1. (331)-oriented intermetallic LiWRu2 surface (Fm-3m): DFT-r2SCAN surface energy 2.7 J/m^2